Computed values

Crystal, Case, Functional, Remark, Result
hydroxylated α-cristobalite SiO2(101) with 4.9 single silanols per nm², "reaction O-H* + Mo(NtBu)2(NMe2)2 → O-Mo(NtBu)(NHtBu)(NMe2)2* (addition across a double bond), cell cross-section 1.63 nm² parallel to the surface", r2SCAN+rVV10, not checked against measurements, "energy of adsorption before reaction, with negative values for bound states -1.20 eV; energy of the product relative to the separated reactants -1.39 eV; best-site reaction energy, separated reactants to product (best of the sites found) -1.59 eV"
"2×1-reconstructed Si(001), otherwise H-terminated", "reaction Si2H6(g) → Si2H5* + H* (dissociative adsorption) at the two atoms of one dimer (bare Si and bare Si), cell cross-section 2.36 nm² parallel to the surface", HSE06-D3(BJ)//r2SCAN+rVV10 with a ωB97M-V cluster correction, not checked against measurements, "energy of adsorption before reaction, with negative values for bound states -0.57 eV; energy of the product relative to the separated reactants -2.62 eV"